Computed values

According to DFT (PBE), Ta6Cr3Co3C2 (space group Imm2) has a calculated E_CBM − E_VBM over the mesh k-points only (may exceed the true Eg, taken as 0 if below 0.1 eV) of 0.00 eV.